AlAs (space group F-43m, cubic), Mn on Al's site at the As core of the perfect 60° dislocation, Burgers vector 1/2⟨110⟩, line along ⟨110⟩, glide plane (111), core structure: glide set, with a 5/7 ring and a single period, one defect per 16.1 Å of line by r2SCAN → nearest-neighbor distance of Mn in bulk, q = -1 2.51 Å, Löwdin atomic charge on Mn in the bulk (q = -1) 1.09 e, m$_{Hirshfeld}$(Mn) in the bulk, q = -1 4.40 Bohr magnetons